First-principles data

Within r²SCAN on HSE06 geometries, a tantalum atom occupying a hafnium lattice site paired with a calcium atom occupying a hafnium lattice site in monoclinic hafnium(IV) oxide (charge 0, spin 1/2, about C1 symmetry, nucleus: Hf with 7 O at 2.03 to 2.23 Å, 3.2 Å from the atom with the most spin) (remark: this charge is never the stable one; the isotropic part lacks core polarization) is found to have an isotropic ¹⁷⁷Hf hyperfine coupling a of -6.77 MHz and an axial ¹⁷⁷Hf hyperfine coupling b (A∥ = a + 2b) of -0.29 MHz.